First-principles data

chromium diarsenide (CrAs2) [C2/m, #12], (100) surface plane, 3.8 Å thick layer / GGA-PBEsol / electronic density of states near the Fermi level (within about 0.2 eV): 0.511 states/eV per atom / spin polarization P close to the Fermi level: 37.10 % / largest single-site spin moment (m_max): 1.889 μB